Computed values

r2SCAN run on amorphous 41.8In2O3–22.1Ga2O3–36.1SiO2 (mol%) (remark: a learned potential made the glass) finished: static dielectric constant = 12.4
r2SCAN run on a-Y2O3 (remark: a learned potential made the glass) finished: static dielectric constant = 17.7
r2SCAN with HSE06's shift run on a-Ge25As14Se55Te6 (remark: a learned potential made the glass) finished: refractive index at 1550 nm = 2.835
r2SCAN run on amorphous 80.2La2O3–19.8HfO2 (mol%) (remark: a learned potential made the glass) finished: static dielectric constant = 26.2
r2SCAN run on a-Ti70W16Ni14 (remark: a learned potential made the glass) finished: density = 7.394 g/cm³, mean coordination = 12.5, mean bond length = 2.839 Å, formation energy = 0.0206 eV/atom
r2SCAN+rVV10 run on amorphous 73ZnO–27SnO2 (mol%) (remark: a learned potential made the glass) finished: density = 5.977 g/cm³, Young's modulus = 103 GPa, mean coordination of the cations = 4.69, mean bond length = 2.018 Å, formation energy = -1.62 eV/atom
r2SCAN with HSE06's shift run on amorphous 79.4Nb2O5–7.5La2O3–13.1SiO2 (mol%) (remark: a learned potential made the glass) finished: calculated Tauc gap = 4.13 eV
r2SCAN+rVV10 run on amorphous 62HfO2–23MgO–15ZrO2 (mol%) (remark: a learned potential made the glass) finished: density = 7.925 g/cm³, Young's modulus = 147 GPa, mean coordination of the cations = 6.16, mean bond length = 2.096 Å, formation energy = -3.59 eV/atom
r2SCAN with HSE06's shift run on amorphous Ta45Ti29Zr26 oxide (remark: a learned potential made the glass) finished: calculated Tauc gap = 4.43 eV, refractive index at 633 nm = 2.208
r2SCAN+rVV10 run on a-Si0.75Mg0.25O0.768N0.654 (remark: a learned potential made the glass) finished: density = 2.847 g/cm³, Young's modulus = 156 GPa, mean coordination of the cations = 4.16, mean bond length = 1.799 Å, formation energy = -2.05 eV/atom
r2SCAN+rVV10 run on amorphous Si90Sr10 oxide (remark: a learned potential made the glass) finished: density = 2.450 g/cm³, Young's modulus = 64.4 GPa, mean coordination of the cations = 4.16, mean bond length = 1.753 Å, formation energy = -3.00 eV/atom
r2SCAN+rVV10 run on a-Sb33Ge30Se37 (remark: a learned potential made the glass) finished: density = 5.293 g/cm³, Young's modulus = 30.9 GPa, mean coordination = 3.00, mean bond length = 2.608 Å, formation energy = -0.0420 eV/atom
r2SCAN run on a-Ga26Ge6Si6Se62 (remark: a learned potential made the glass) finished: static dielectric constant = 9.32
r2SCAN with HSE06's shift run on a-Si50S50 (remark: a learned potential made the glass) finished: refractive index at 1550 nm = 2.319
r2SCAN with HSE06's shift run on amorphous Ge18In16Te66 (remark: a learned potential made the glass; this method failed a lab check: Tauc gap, between like materials) finished: calculated Tauc gap = 0.595 eV
r2SCAN run on amorphous 39.3In2O3–32.6GeO2–19.3ZnO–8.9Al2O3 (mol%) (remark: a learned potential made the glass) finished: static dielectric constant = 12.0